Calculated properties

crystal  case  theory  remark  log10 of the reaction probability per collision from the gas (300 °C, if the layer doesn't block it)
the reaction HCOOH* → HCO* + OH* on Mo(321) precovered with 3.6 N(CH3)2 per nm²  1.11 nm² cell  harmonic transition-state theory on rev-vdW-DF2  this method missed its lab check on clean surfaces' barriers; any barrier to entering the layer is left out; only an estimate, as no saddle converged  0.0
step CH3OH* → CH2OH* + H* on TMM-precovered Ru(10-15) (2.2 TMM/nm²)  1.35 nm² cell, tmm: trimethylenemethane  harmonic transition-state theory on rev-vdW-DF2  this method missed its lab check on clean surfaces' barriers; the layer has a lower arrangement that the search missed; the barrier may be far too high, as the path may not begin at the reactant's lowest pose; counts from the reactant's rearranged layer; the top may be too high, as its layer is in a higher form than the reactant's; the search may have missed a lower arrangement of the layer; any barrier to entering the layer is left out  -2.0
the reaction Ir(acac)3* → Ir(CH3C(O)CC(CH3)O)(acac)2* + H* on Ir(211) precovered with 1.1 acac per nm²  1.82 nm² cell, acac: acetylacetonate  harmonic transition-state theory on optB88-vdW//rev-vdW-DF2  the same calculation in rev-vdW-DF2 missed its lab check on clean surfaces' barriers; any barrier to entering the layer is left out; may be too fast, as any rise to the separated fragments isn't counted  0.0
the reaction Rh(CH2CHCHCH2)(Cp)* → Rh(Cp)* + CH2CHCHCH2* on Rh(111) precovered with 7.6 CO per nm²  1.57 nm² cell  harmonic transition-state theory on optB88-vdW//rev-vdW-DF2  the same calculation in rev-vdW-DF2 missed its lab check on clean surfaces' barriers; a lower path may have been missed; DFT didn't follow the whole path; may be too fast, as any rise to the separated fragments isn't counted  0.0